DFT results

Compound  Space group  System  Method  Remark  Heat of formation [eV atom⁻¹]  experimental value
AsCu2  P4/nmm  -  DFT-PBEsol  -  0.00  -
CN2Nb3  Immm  -  PET-OMAD-S (machine-learned potential)  -  -1.05  -
Hf2N4TiZr  C2/m  -  DFT-PBEsol  -  -1.88  -
BiSbSeTe2  C2/m  free-standing 2D crystal, 1-layer-thick film  MACE-MPA-0+D3(BJ) (machine-learned potential)  -  -0.19  -
Ti2NbVO8  C222  -  WC  -  -2.91  -
NbTaW12  Cmmm  -  PET-OMAD-S (machine-learned potential)  -  -0.02  -
Ge2Sc2S5  P-3m1  sheet, 1 layer  rev-vdW-DF2  -  -1.24  -
Ga5N2PAs2  Cm  -  PET-OMat-S (machine-learned potential)  -  -0.23  -
CaSe2Te2Y2  P2/m  -  DFT-PBEsol  -  -1.70  -
Al5AsGaSb5  Pm  -  DFT-PBEsol  -  -0.14  -
NbW2CrP2  P4mm  -  DFT-PBE  -  -0.27  -
cotunnite-type CaH2  Pnma  -  DFT-PBE  -  -0.57  formation enthalpy = -45.1 kcal/mol (orthorhombic, C29 type)
Sn4S5Te3  R3m  -  rVV10  doubtful: it includes the strain energy of another functional's geometry  -0.27  -
HfTi2N3  I4/mmm  -  DFT-PBEsol  doubtful: it includes the strain energy of another functional's geometry  -2.14  -
Al2Ga5In3Sb10  Pm  -  PET-OMAD-S (machine-learned potential)  -  -0.10  -
Td-Te2W  -  -  rev-vdW-DF2  -  -0.08  formation enthalpy = -38 kJ/mol (single crystal, 298.15 K, fluorine combustion calorimetry)
Co5Nb3Ni3  Cm  -  DFT-PBE  -  -0.14  -
AlAs3GaIn  P3m1  -  DFT-PBE  doubtful: it includes the strain energy of another functional's geometry  -0.31  -
Fe2SeTe  P-6m2  -  PW91  doubtful: it includes the strain energy of another functional's geometry  0.20  -
MoSeTe  Pm  free-standing 2D crystal, 1-layer-thick film  PET-OMat-S (machine-learned potential)  doubtful: it includes the strain energy of another functional's geometry  -0.43  -
AlGa2O6Sc  R3  -  DFT-PBE  -  -2.48  -
Ca4OPSb  I4mm  -  MACE-MPA-0 (machine-learned potential)  -  -1.69  -
Li3Ag  Fm-3m  -  AM05  -  -0.12  -
BiInSe3  R3m  -  r2SCAN+D4  doubtful: it includes the strain energy of another functional's geometry  -0.55  -